Q: What does r2SCAN+rVV10 give for adsorbed WOCl<sub>4</sub> on clean NiAl(110) (undissociated, 1.08 molecules/nm²) (remark: partly dissociated, with a bond stretched by over 18%)?
A: The shortest bond from adsorbate W to surface Ni is 2.51 Å, the shortest bond from adsorbate Cl to surface Al is 2.27 Å, the shortest bond from adsorbate O to surface Al is 1.92 Å, the largest change in W-Cl bond length on adsorption is 0.439 Å and the largest change in W-O bond length on adsorption is 0.085 Å.